Computed values

AgZn8Ga6 (space group R-3) by r2SCAN → reflectance (450 nm) 85 %, reflectance (550 nm) 84 %, reflectance (633 nm) 84 %, reflectance (650 nm) 84 %
Y8Si3Te3Se (space group #166) by r²SCAN+rVV10 → reflectance (450 nm) 33 %, reflectance (550 nm) 35 %, reflectance (633 nm) 41 %, reflectance (650 nm) 41 %
BaIn2Sb2 (space group #166) by r²SCAN+rVV10 → reflectance (450 nm) 49 %, reflectance (550 nm) 45 %, reflectance (633 nm) 44 %, reflectance (650 nm) 44 %
Y2CBi (space group P63/mmc) by r2SCAN → reflectance (450 nm) 48 %, reflectance (550 nm) 52 %, reflectance (633 nm) 51 %, reflectance (650 nm) 51 %